Measurements on Ni3Al (Pm-3m) find a saturation moment per atom of 0.0575 μB (L12).
Q: What does WC give for γ′-Ni3Al?
A: The net spin moment is 0.10 μ_B/atom.

Q: What does optB86b-vdW+SOC give for Ge1 Mn2 Pt1 (space group P4/mmm, No. 123)?
A: The net spin moment is 1.53 μ_B/atom.

Task: estimate the AM05+SOC result for Al1 Mn1 Pt1 Rh1 (space group F-43m, No. 216).
Answer: net spin moment 1.13 μ_B/atom

Q: What does PBEsol+SOC give for Bi2 Mn2 Sr1 (space group I4/mmm, No. 139) (at 0.5 gigapascals)?
A: The net spin moment is 0.00 μ_B/atom.